r²SCAN gives the Pt8Ge (100) surface [I4/mmm] (4.1 Å film) a mean distance to the nearest neighbour of 2.635 Å, a distance between the film's outermost nuclei of 2.600 Å and a shortest distance between two atoms of 2.575 Å.
GGA-PBEsol predicts that the Ti5Co6Zn (001) surface [Immm] (12.4 Å film) has a mean distance to the nearest neighbour of 2.439 Å, a distance between the film's outermost nuclei of 10.57 Å and a shortest distance between two atoms of 2.314 Å.
GGA-PBEsol gives the (101) surface of Ga8Sn [I4/mmm] (8.0 Å film) a mean distance to the nearest neighbour of 2.755 Å, a distance between the film's outermost nuclei of 6.122 Å and a shortest distance between two atoms of 2.698 Å.
r²SCAN gives the CaAg2Ga (10-10) surface [R-3m] (6.5 Å film) a mean distance to the nearest neighbour of 2.765 Å, a distance between the film's outermost nuclei of 5.640 Å and a shortest distance between two atoms of 2.606 Å.